According to r2SCAN+D3(BJ), Hf$_2$SnSe$_4$Te$_2$ (C2/m, No. 12) has a formation energy per atom of -0.96 eV/atom.
At the HSE06 level, Cs2SnClBr5 (I4mm) (remark: doubtful: it includes the strain energy of another functional's geometry) shows a formation energy per atom of -1.45 eV/atom.